r2SCAN gives Sc3SeS2 (001) (space group Immm, No. 71) (16.7 Å thin film) a γ_surf of 1.29 J/m².

r2SCAN gives Ir3PtGa4 (110) (space group P4/mmm, No. 123) (10.3 Å thin film) a γ_surf of 1.53 J/m².